Computed values

Compound & Space group & Case & Theory & Theoretical band gap [eV] & measured \\
\hline
vanadium mononitride (VN) & R-3m & - & DFT-PBE & 0.00 & VN (NaCl type, Fm-3m): band gap 0 eV (a metal, no gap) \\
arsenic(III) oxide (As2O3) & I-43d & - & HSE06+D3 & 4.63 & As2O3 (phase not stated): band gap 4.0 eV \\
K5CuSb2 & R-3m & - & DFT-HSE06 & 1.41 & - \\
cubic lithium bismuthide & Fm-3m & - & HSEsol & 0.83 & band gap 0.7 eV (thermal gap) \\
CrOCl & Pmmn & - & DFT-r2SCAN & 1.57 & band gap 3.2 eV \\
RbCoGe2O6 & P63/mcm & no spin & r²SCAN+rVV10 & 2.63 & - \\
K2CuMnCl6 & P4/m & - & r²SCAN+rVV10 & 0.00 & - \\
As2F2HfO6 & P-3 & no spin & r²SCAN+rVV10 & 5.23 & - \\
Si2B2O7 & Cm & - & DFT-HSE06 & 7.43 & - \\
lithium cyanate (LiOCN) & R3m & - & DFT-HSE06 & 6.34 & - \\
AgCsO & I4/mmm & - & DFT-HSE06 & 2.75 & - \\
ordered Ba0.5Sr0.5HgO2 & P-3m1 & - & DFT-HSE06 & 3.97 & - \\
Au3BrTe & R3m & - & DFT-HSE06 & 2.45 & - \\
rock-salt tin(II) telluride & Fm-3m & - & DFT-HSE06 & 0.18 & band gap 0.3 eV (rock-salt, 0 K, direct) \\
Cr2MoSi6 & I4/mmm & - & DFT-HSE06 & 0.00 & - \\
AsBaFRu & P4/nmm & - & DFT-r2SCAN & 0.00 & - \\
AuInSe2 & I-42m & - & DFT-HSE06 & 2.33 & - \\
LiAl(CN2)2 & C2/m & - & DFT-r2SCAN & 3.86 & - \\
AuKSe & Cmcm & - & DFT-HSE06 & 2.80 & - \\
Cs2HgNiBr6 & Fm-3m & - & r²SCAN+rVV10 & 0.09 & - \\
BN & P63/mmc & - & DFT-HSE06 & 5.62 & band gap 5.8 eV (hexagonal, direct) \\
ordered Ba0.5Sr0.5I2 & P4/mmm & - & DFT-HSE06 & 3.96 & - \\
lithium niobite (LiNbO2) & Cm & no spin & DFT-r2SCAN & 0.79 & - \\
Re4VW4 & I4/mmm & - & DFT-r2SCAN & 0.00 & - \\